Au$_3$Ag$_2$(1 1 0) slab in P4/m, 13.5 Å thick by DFT (LDA) (remark: doubtful: it includes the strain energy of another functional's geometry) => surface energy γ 1.77 J/m^2
BaCaGe(1 0 0) slab in Pnma, 4.2 Å thick by hybrid DFT (HSE06) (remark: doubtful: it includes the strain energy of another functional's geometry) => surface energy γ 0.51 J/m^2
YScIr(10-10) slab in P-62m, 18.3 Å thick by DFT (PBEsol) => surface energy γ 1.25 J/m^2
SrS$_3$(1 0 0) slab in Aea2, 10.1 Å thick by DFT (PBEsol) => surface energy γ 0.32 J/m^2
Ba$_2$CuP$_2$O$_8$(0 0 1) slab in C2/m, 13.2 Å thick by SevenNet-0 (machine-learned potential) (remark: not the ground state) => surface energy γ 0.31 J/m^2
Sr$_2$RuGa$_3$(10-10) slab in P6$_3$/mmc, 9.9 Å thick by DFT (r2SCAN) => surface energy γ 0.71 J/m^2
Cd$_4$ZnS$_4$Se(11-20) slab in R3m, 8.2 Å thick by DFT (PBEsol) => surface energy γ 0.41 J/m^2
La$_3$IrPd$_2$Sn$_3$(10-10) slab in P-62m, 6.5 Å thick by r2SCAN+SOC (remark: doubtful: it includes the strain energy of another functional's geometry) => surface energy γ 1.11 J/m^2